DFT (LDA) predicts that a Bi substitutional on Te (BiTe) (next to 3 Ga) in a sheet of Ga4In2Te3S3 (1 out of 9) (remark: doubtful) has an E_vac − EF of 5.53 eV.

r²SCAN+SOC predicts that a (001)-oriented ordered Ba0.5Ca0.5 surface in P4/nmm (film 9.0 angstroms in thickness) has an E_vac − EF of 2.22 eV.

DFT (PBEsol) predicts that a (110)-oriented MoV2 surface in I4/mmm (film 6.4 angstroms in thickness) has an E_vac − EF of 4.87 eV.

DFT (r2SCAN) predicts that a slab cut parallel to the (10-10) plane of Pt3GeBi5 (thickness ≈ 11 Å, indices referred to the ordered cell) has an E_vac − EF of 4.27 eV.

DFT (r2SCAN) gives a (11-20)-oriented PtCaP surface in P-6m2 (film 10.0 angstroms in thickness) an E_vac − EF of 4.08 eV.

DFT (PBEsol) gives a (110)-oriented Al4Cu3Mn surface in P4/mmm (film 8.2 angstroms in thickness) an E_vac − EF of 4.61 eV.

DFT (PBEsol) predicts that a (10-11)-oriented Cu2Ni3 surface in R-3m (film 8.5 angstroms in thickness) has an E_vac − EF of 4.81 eV.

hybrid DFT (HSE06) gives a (10-10)-oriented NiHf6Se2 surface in P-62m (film 6.3 angstroms in thickness) an E_vac − EF of 3.84 eV.